Simulation summary

[r2SCAN+rVV10] Pca21-phase HfO2 in which Zr fills adjacent cation planes normal to b in turn, on 25% of the cation sites, supercell of Hf24Zr8O64, σ_ij = 0 for all components: effective coordination number of Zr = 6.8, mean interatomic distance from Zr to its bonded neighbors = 2.145 Å, effective coordination number of Hf = 6.8, mean interatomic distance from Hf to its bonded neighbors = 2.133 Å, effective coordination number of O = 3.4, mean interatomic distance from O to its bonded neighbors = 2.134 Å
[r2SCAN+rVV10] Pca2₁ ZrO2, +3% biaxial strain relative to the polar phase's (111) plane, lowest-energy orientation for this phase: effective coordination number of Zr = 6.5, mean interatomic distance from Zr to its bonded neighbors = 2.153 Å, effective coordination number of O = 3.3, mean interatomic distance from O to its bonded neighbors = 2.154 Å